Ba2O8Sn3 in No. 12
functional: PBE0
theoretical least direct gap: 5.17 eV
theoretical band gap with spin-orbit coupling: 4.64 eV
density: 6.01 g/cm³
energy above competing phases: 19 meV/atom